First-principles data

KAsO2 (Pbcm) | DFT (r2SCAN) | net magnetic moment μ: 0.00 Bohr magnetons per atom
Pd₅La (P6/mmm, No. 191) | DFT (r2SCAN) | net magnetic moment μ: 0.00 Bohr magnetons per atom
Rh₁₀Mg₂H₃ (P-3m1, No. 164) | DFT (r2SCAN) | net magnetic moment μ: 0.00 Bohr magnetons per atom
perovskite CrInO₃ | r2SCAN+U | net magnetic moment μ: 0.00 Bohr magnetons per atom
Tm8Rh3Ir5 (Pm-3m) | DFT (r2SCAN) (remark: 4f moments left out) | net magnetic moment μ: 0.00 Bohr magnetons per atom
PdTi₆Sb (P6₃/mmc, No. 194) | DFT (r2SCAN) | net magnetic moment μ: 0.13 Bohr magnetons per atom
C₆H₄O₄S₂ (P1, No. 1) | r2SCAN+D4 | net magnetic moment μ: 0.00 Bohr magnetons per atom
GeSiO₄ (I-4, No. 82) | DFT (PBE) | net magnetic moment μ: 0.00 Bohr magnetons per atom